Calculated properties

Formula; System; Theory; Remark; 0/-1 CTL relative to the In0.5Ga0.5As VBM [eV]; 0/-2 CTL relative to the In0.5Ga0.5As VBM [eV]
As dangling bond backed by one each of As, Ga and In, with a SH group added, near the interface of Al2O3 on As-terminated In0.5Ga0.5As(001); 1.3 Å inside In0.5Ga0.5As from interface 2, where its bottom As-terminated (001) surface meets Al2O3; hybrid DFT (HSE06); "one site in one model; one charge is only metastable; a lower structure may be missing; the passivant also bonds to other atoms; the passivant doesn't stay bonded at the defect; the defect moves or rebonds away from this site; a nearby site is lower; a lower state of another sort isn't counted; its depth differs with its charge; this method missed its lab check"; 0.68; 0.58